Computed values

Meep, on r2SCAN+rVV10 predicts that Ga8Bi3Sb5 (P-4) (gap: HSE06) has a two-pitch best-focus delta of the mask of 15.5 nm and a contrast of the reticle's dense line/space pattern of 92.1 %.
r2SCAN+U predicts that V2CaO5 (Pmmn, No. 59) has a calculated minimum direct band gap of 1.71 eV.
DD-r2SCANH with spin-orbit coupling predicts that CsKHgGe (Ama2) has a calculated band gap of 0.83 eV.
r²SCAN gives BeTiB (P63/mmc, No. 194) (spin-orbit: if heavy) a r2SCAN electron-phonon resistivity at 300 K in the lowest-resistivity direction, including any SOC correction of 13.98 uOhm cm, a resistivity anisotropy ρ_max/ρ_min (r2SCAN, with any spin-orbit correction) of 1.01, a phonon contribution to the resistivity at 77 K from Ziman's formula with the r2SCAN functional and any spin-orbit coupling (SOC) correction of 0.78 uOhm cm, a temperature coefficient of resistivity (TCR) due to electron-phonon scattering at 300 K of 0.478 % per K, a Drude relaxation time at 300 K (r2SCAN, with any spin-orbit correction) of 12.1 fs and a Drude plasma frequency from r2SCAN, SOC-corrected where applicable of 5.37 eV.
r2SCAN+rVV10 gives a (102)-oriented monoclinic WY2O6 surface a surface energy γ of 1.40 J m⁻².
r2SCAN+DMFT at 600 K with a fixed double counting gives AlCoFe (P3m1, No. 156) a change in resistivity ρ on lowering the assumed scattering rate from Γ to Γ/10 of 4 %, a S²σ (paramagnetic, DMFT, T = 600 K) of 1.0 μW/(cm K²) and a κ_e(600 K) from paramagnetic DMFT of 5.7 W/mK.
revTPSS gives RhFe3 (I4/mmm, No. 139) a V/N of 11.8 Å3/atom.
Boltzmann equation in the hybrid HSE06 predicts that InCdPS (P3m1, No. 156) (temperature: 300) has an orientation-averaged phonon thermal conductivity at 300 K calculated with the HSE06 hybrid functional of 21.9 W/mK, a lowest directional lattice thermal conductivity at 300 K from the Boltzmann transport equation with HSE06 of 21.37 W/mK, a κ_L anisotropy (max/min) at 300 K from the HSE06 phonon BTE of 1.03, a mean relative phonon linewidth at 300 K (BTE, HSE06) of 0.59 % and a proportion of lattice thermal conductivity due to interband phonon tunnelling at 300 K (Boltzmann transport, HSE06) of 0.10 %.
r²SCAN predicts that LuNaF4 (Pnma, No. 62) has a V/N of 11.7 Å3/atom.
r²SCAN predicts that TiSn3O8 (Cmmm) (temperature: 300) has a c-axis κ_lat at 300 K from first-principles Boltzmann transport (r²SCAN) of 26.94 W/mK.
the Boltzmann equation for a metal (r2SCAN, scaled by Ziman's formula, with PBEsol's spin-orbit correction) predicts that TaScCN (P4/nmm, No. 129) (spin-orbit: if heavy) has a phonon contribution to the resistivity at 77 K from Ziman's formula with the r2SCAN functional and any spin-orbit coupling (SOC) correction of 3.90 uOhm cm.
r2SCAN+rVV10 gives a (10-10)-oriented InTe surface (P63/mmc, No. 194) a workfunction of 4.66 eV.
r2SCAN+rVV10 predicts that Si4B30As4P (P-1, No. 2) has a formation energy with respect to competing phases of 17 meV/atom.
HSE predicts that In2Se3 (Cm, No. 8) (carriers: both) has a smallest vertical energy difference, up to 5 eV, between the electron band and the next band near the conduction band edge in HSE06 of 0.13 eV, a smallest principal hole effective mass (HSE06) of 0.51 mₑ, a HSE06-calculated hole mass m_h along the highest-mass direction of 3.74 mₑ, an assured DOS mass m_d* for holes from HSE06 of 2.56 mₑ, a valence-band N_v*K* at the HSE06 level of 4.3 and an assured HSE06 complexity factor for holes of 4.0.
r2SCAN+rVV10 predicts that the (0001) surface of Li22Cu7Ge7Te4 (R3m) has a surface energy γ of 0.40 J m⁻².
r2SCAN+U predicts that MoBO3 (R-3c, No. 167) (temperature: 300) (remark: without scattering by spins) has a r2SCAN+U Boltzmann-transport lattice thermal conductivity κ_l along the highest-κ direction at 300 K of 39.20 W/mK, a r2SCAN+U BTE mean phonon thermal conductivity at 300 K neglecting phonon-isotope scattering of 40.66 W/mK, a lattice thermal conductivity along the a axis at 300 K from the Boltzmann transport equation with r2SCAN+U of 39.20 W/mK, a lattice thermal conductivity along the b axis at 300 K (BTE, r2SCAN+U) of 39.20 W/mK and a κ_L along c at 300 K (r2SCAN+U, phonon BTE) of 34.41 W/mK.
GGA-PBEsol gives cubic perovskite ZrBaO3 an electronic dielectric constant of 4.93, a frequency of the lowest Γ-point optical mode of 89 cm^-1, a maximum zone-center phonon frequency with LO-TO splitting of 691 cm^-1 and an average frequency of the IR-active modes of 102 cm^-1. When ZrBaO3 (Pm-3m) is measured, the electronic permittivity is 4.
r2SCAN+rVV10 predicts that CdGeS (Pmn21) has a V/N of 24.2 Å3/atom.
HSE gives chalcopyrite LiInTe2 (I-42d) a calculated minimum direct band gap of 2.26 eV. Experimentally, it has a band gap of 1.46 eV (chalcopyrite).
r2SCAN+rVV10 predicts that SnCaSr2BaSeS4 (Pmn21, No. 31) has a magnetic moment of 0.00 Bohr magnetons per atom.
r²SCAN predicts that SnBeP2 (I-42d, No. 122) (temperature: 300) has a c-axis κ_lat at 300 K from first-principles Boltzmann transport (r²SCAN) of 33.05 W/mK and an increase in κ_L from natural abundance to isotopically pure at 300 K in r2SCAN of 18.2 %.
r²SCAN predicts that Zr2CaN3 (P-3m1, No. 164) has a formation energy from the elements of -1.84 eV per atom.
HSE predicts that Ta4SnO11 (P2/c, No. 13) has a V/N of 12.6 Å3/atom.
r²SCAN gives MoReSi2 (P21) a mass density of 10.11 g/cc, a formation energy with respect to competing phases of 81 meV/atom, an E_coh per atom of 5.90 eV per atom and a density of states at the Fermi level of 0.59 per eV per atom.